Q: What does r2SCAN give for a neutral Ru-on-Y antisite in YRuGa5 (space group P4/mmm) (28-atom cell, from the pure elements)?
A: The formation energy is 4.48 eV.

Q: What does rev-vdW-DF2 give for Lu2SiCl2 (space group C2/m)?
A: The lattice constant a is 6.749 Å, the lattice constant b is 3.928 Å, the lattice constant c is 9.444 Å, the density is 6.127 g/cm³, the mean distance to the nearest neighbour is 2.741 Å and the mean distance from Si to its 6 nearest neighbours is 2.755 Å.

Q: What does PBEsol+SOC give for SnAu2Gd2 (space group #127)?
A: The calculated band gap is 0.00 eV.

Q: What does r²SCAN+rVV10 give for a (100)-oriented surface of Al5NiPdSr (space group #44) (slab thickness = 10.1 Å)?
A: The density of states within about 0.2 eV of the Fermi level is 0.533 states/eV per atom.